First-principles data

Compound; Symmetry; Method; Result
orthorhombic Ba2NbO3N; Cmcm; HSE06 hybrid DFT; theoretical bandgap energy 1.51 eV
rhombohedral Zr3Au2Al7; R-3m; r2SCAN meta-GGA; g(E_F) 0.31 per eV per atom
LaMnFeO5; Pbam; r2SCAN+U; V/N 12.1 Å³ per atom
Mg6Pd2Pt; P-3m1; r2SCAN meta-GGA; "Drude plasma energy ħΩ_p 6.33 eV; √⟨v_F²⟩ 8.96 ×10⁵ m/s; ρλ 11.4 ×10⁻¹⁶ Ω m²; minimum unscreened plasma frequency 6.04 eV; Drude plasma energy (maximum over directions) 6.47 eV; ρλ along the most favorable axis 11.0 ×10⁻¹⁶ Ω m²"